Calculated properties

rutile GeO2, Tc replacing Ge (Tc_{Ge}), charge +2, spin 1/2, about D2h symmetry, nucleus: Ge with 6 O at 1.84 to 1.92 Å, 2.96 Å from the atom with the most spin, mean of 2 alike | r2SCAN on HSE06 geometries | ⁷³Ge NQCC (eQV_zz/h): 11.1 MHz | ∫(ρ↑ − ρ↓) dV over the atom's Voronoi cell: 0.019 electrons